Simulation summary

Ti4C2O (C2/m), (001) surface, 9.2 Å film by hybrid DFT (HSE06) -> electron work function 4.5 eV
AlCu3Ti (R3m, #160) by GAM -> electronic density of states near the Fermi level (within about 0.4 eV) 0.719 states/eV per atom, degree of spin polarisation around E_F 6.15 %, maximum local spin moment 0.109 μ_B
VO (vanadium(II) oxide) (P4/nmm, #129), (100)-oriented surface, thickness t = 4.2 Å by r2SCAN+D3(BJ) -> E_surf 1.9 J/m2
Cu4SnZn8 (C2/m, #12), neutral point defect Sn_Cu, supercell of 26 atoms by hybrid DFT (HSE06) -> electronic density of states near the Fermi level (within about 0.4 eV) 0.262 states/eV per atom